Simulation summary

Compound, System, Theory, Remark, "Reaction energy per molecule (from the uncoated surface and the gas, negative if favourable) [eV]", Work function of the uncoated surface [eV]
adsorbate-free Cu(111) surface, "ordered monolayer of the alcohol C4H10O (R-OH → RO* + ½ H2, R = butyl), areal density 5.21 nm⁻², 2-molecule supercell", BEEF-vdW on rev-vdW-DF2 geometries, not checked against measurements, -0.07, 4.99